Simulation summary

monoclinic ZnGaInO4 (space group P2/m, no. 10), Se substitutional on O (Se_O), Ga and Zn ordered in rows, charge 0, on the O site with 1 Ga at 1.94 Å and 3 In at 2.21 to 2.23 Å, atom: Ga with 4 O at 1.90 to 1.93 Å and 1 Se at 2.30 Å, 2.3 Å from the defect
functional: HSE06 ΔSCF on r²SCAN geometries
remark: such values missed their lab check, which had only other elements
Ga 2p core-level shift (CLS) referenced to the ideal bulk crystal: 0.06 eV

glassy Ga2O3, Ga atom (neighbours O at 1.89, 1.92, 1.98, 2.00 and 2.01 Å; nearest metal Ga at 2.93 Å; 3.21 Å from the defect) at interstitial H (charge +1; as a hydroxyl; nearest metals Ga at 2.4 Å, Ga at 2.5 Å, Ga at 2.6 Å, Ga at 2.7 Å and Ga at 3.2 Å)
functional: r²SCAN ΔSCF
remark: not checked against measurements; a learned potential made the glass; without the cell's charged background, about 0.2 eV higher per unit of positive charge
ΔE_B(Ga 2p) with respect to the pristine-film Ga average: 0.16 eV